formula  system  method  remark  ΔE_B(O 1s, initial state) with respect to the pristine-film O average [eV]  initial-state O 1s core-level binding energy shift relative to the same atom in the defect-free structure [eV]
amorphous InGaZnO_x (In/Ga/Zn molar ratio 2/3/1)  O atom (bonded to 1 In, 1 Ga and 1 Zn; 3.05 Å from the defect) at interstitial H (charge -1; as a hydroxyl; nearest metals Ga at 2.6 Å, Ga at 2.6 Å, Ga at 2.8 Å, Ga at 3.4 Å and Zn at 3.4 Å)  r2SCAN meta-GGA  not checked against measurements; a learned potential made the glass; it may ionize in a larger cell; metals trap two of the electrons, and in HSE06 such forms are almost never as stable as charge +1; without the cell's charged background, about 0.2 eV higher per unit of positive charge; with the core hole its sign may differ  -0.25  0.07
amorphous In-Ga-Zn oxide (In:Ga:Zn = 1:3:6)  O atom (bonded to 1 Ga and 2 Zn; 3.74 Å from the defect) at interstitial H (charge +1; as a hydroxyl; nearest metals Zn at 2.4 Å, Zn at 2.4 Å, Zn at 2.6 Å, Ga at 2.8 Å and Zn at 2.8 Å)  r2SCAN meta-GGA  not checked against measurements; a learned potential made the glass; includes a lasting rearrangement of the glass; without the cell's charged background, about 0.2 eV higher per unit of positive charge; with the core hole its sign may differ  -0.18  0.40
amorphous InGaZnO_x (In/Ga/Zn molar ratio 3/1/1)  O atom (bonded to 1 In, 1 Ga and 1 Zn; 3.92 Å from the defect) at an O vacancy holding one H (charge -1; as H on metal; the missing O was bonded to 2 In and 2 Zn; nearest metals Zn at 1.7 Å, Zn at 1.9 Å, In at 2.4 Å, Zn at 2.5 Å and Ga at 3.2 Å)  r2SCAN meta-GGA  not checked against measurements; a learned potential made the glass; it may ionize in a larger cell; metals trap two of the electrons, and in HSE06 such forms are almost never as stable as charge +1; includes a lasting rearrangement of the glass; without the cell's charged background, about 0.2 eV higher per unit of positive charge; with the core hole its sign may differ  0.17  -0.21
amorphous InGaZnO_x (In/Ga/Zn molar ratio 4/1/1)  O atom (bonded to 3 In and 1 Ga; 2.81 Å from the defect) at an O vacancy holding one H (charge -1; as H on metal; the missing O was bonded to 3 In; nearest metals In at 2.0 Å, In at 2.1 Å, In at 2.3 Å, In at 3.1 Å and In at 3.3 Å)  r2SCAN meta-GGA  not checked against measurements; a learned potential made the glass; metals trap two of the electrons, and in HSE06 such forms are almost never as stable as charge +1; includes a lasting rearrangement of the glass; without the cell's charged background, about 0.2 eV higher per unit of positive charge; with the core hole its sign may differ  0.53  0.02
amorphous In-Ga-Zn oxide (In:Ga:Zn = 2:1:2)  O atom (bonded to 2 Ga and 2 Zn; 2.93 Å from the defect) at an O vacancy with one H 2.2 Å away (charge -1; as H on metal; the missing O was bonded to 3 In and 1 Ga; the metals nearest to the vacant site are Ga at 1.6 Å, In at 2.2 Å, In at 2.5 Å, In at 2.5 Å and Ga at 3.4 Å)  r2SCAN meta-GGA  not checked against measurements; a learned potential made the glass; it may ionize in a larger cell; metals trap two of the electrons, and in HSE06 such forms are almost never as stable as charge +1; without the cell's charged background, about 0.2 eV higher per unit of positive charge; with the core hole its sign may differ  0.34  -0.10
amorphous GaZnO_x (Ga/Zn = 1/2)  O atom (bonded to 2 Ga and 1 Zn; 2.85 Å from the defect) at interstitial H (charge -1; as H on metal; nearest metals Zn at 1.7 Å, Ga at 1.8 Å, Ga at 2.7 Å, Zn at 2.8 Å and Zn at 3.0 Å)  r2SCAN meta-GGA  not checked against measurements; a learned potential made the glass; usually not the lowest form at this charge; includes a lasting rearrangement of the glass; without the cell's charged background, about 0.2 eV higher per unit of positive charge; with the core hole its sign may differ  -0.09  -0.10
amorphous InZnO_x (In/Zn = 1/2)  O atom (bonded to 2 In and 2 Zn; 2.92 Å from the defect) at an O vacancy holding one H (charge +1; as H on metal; the missing O was bonded to 1 In and 3 Zn; nearest metals Zn at 1.7 Å, In at 1.9 Å, Zn at 2.2 Å, Zn at 2.7 Å and In at 3.3 Å)  r2SCAN meta-GGA  not checked against measurements; a learned potential made the glass; without the cell's charged background, about 0.2 eV higher per unit of positive charge; with the core hole its sign may differ  -0.03  0.06
am-Ga₂O₃  O atom (bonded to 3 Ga; 3.52 Å from the defect) at an O vacancy holding two H (charge +2; as one H on metal and a hydroxyl; the missing O was bonded to 3 Ga; nearest metals Ga at 1.9 Å, Ga at 2.3 Å, Ga at 2.5 Å, Ga at 2.7 Å and Ga at 2.9 Å)  r2SCAN meta-GGA  not checked against measurements; a learned potential made the glass; without the cell's charged background, about 0.2 eV higher per unit of positive charge; with the core hole its sign may differ  0.07  0.10
amorphous InGaZnO_x (In/Ga/Zn molar ratio 1/2/1)  O atom (bonded to 2 In and 2 Zn; 3.66 Å from the defect) at an O vacancy (charge +2; the missing O was bonded to 2 Ga and 1 Zn; nearest metals Zn at 2.1 Å, Ga at 2.3 Å, Ga at 2.9 Å, Ga at 3.0 Å and Zn at 3.7 Å)  r2SCAN meta-GGA  not checked against measurements; a learned potential made the glass; without the cell's charged background, about 0.2 eV higher per unit of positive charge; with the core hole its sign may differ  -0.05  0.36
amorphous GaZnO_x (Ga/Zn = 1/1)  O atom (bonded to 2 Ga and 1 Zn; 2.69 Å from the defect) at interstitial H (charge -1; as H on metal; nearest metals Zn at 1.7 Å, Ga at 1.8 Å, Zn at 3.1 Å, Zn at 3.2 Å and Ga at 3.2 Å)  r2SCAN meta-GGA  not checked against measurements; a learned potential made the glass; usually not the lowest form at this charge; without the cell's charged background, about 0.2 eV higher per unit of positive charge; with the core hole its sign may differ  -0.80  -0.26
amorphous In-Ga-Zn oxide (In:Ga:Zn = 1:3:2)  O atom (bonded to 1 Ga and 2 Zn; 2.89 Å from the defect) at interstitial H (charge +1; as a hydroxyl; nearest metals Zn at 2.3 Å, Ga at 2.3 Å, Zn at 2.8 Å, Ga at 2.9 Å and Ga at 3.0 Å)  r2SCAN meta-GGA  not checked against measurements; a learned potential made the glass; includes a lasting rearrangement of the glass; without the cell's charged background, about 0.2 eV higher per unit of positive charge; with the core hole its sign may differ  0.32  0.03
amorphous InGaO_x (In/Ga = 1/2)  O atom (bonded to 3 Ga; 2.69 Å from the defect) at interstitial H (charge +1; as a hydroxyl; nearest metals Ga at 2.4 Å, Ga at 2.4 Å, Ga at 3.0 Å, Ga at 3.1 Å and In at 3.4 Å)  r2SCAN meta-GGA  not checked against measurements; a learned potential made the glass; without the cell's charged background, about 0.2 eV higher per unit of positive charge; with the core hole its sign may differ  -0.08  0.05